| Formula | System | Theory | Remark | Solute binding energy relative to a substitutional site in bulk IrAl, negative if bound [eV] |
|---|---|---|---|---|
| Ir-site Ni at the [1-10] symmetric tilt Σ3 (112) grain boundary in CsCl-type IrAl | solute at the Ir site with the most free volume, 1 atom per 0.88 nm² | r2SCAN | not checked against measurements | 0.43 |